Computed values

Within r2SCAN, the point defect Zn_Al (site 1 of 2) in InAl2P3 in No. 156 (1 of 8 replaced) is found to have a unit-cell parameter a of 3.950 Å, a lattice parameter c of 9.784 Å, an average distance from the impurity site to the 4 nearest atoms of 2.383 Å and an atomic volume change ΔΩ/Ω0 of -0.399 %.

Within PBE, the point defect Hf_Ta (site 1 of 2) in Ta3Nb2C5 in No. 166 (Hf doping level: 11.1%) is found to have a unit-cell parameter a of 3.174 Å, a lattice parameter c of 38.89 Å, an average distance from the impurity site to the 6 nearest atoms of 2.270 Å and an atomic volume change ΔΩ/Ω0 of 0.672 %.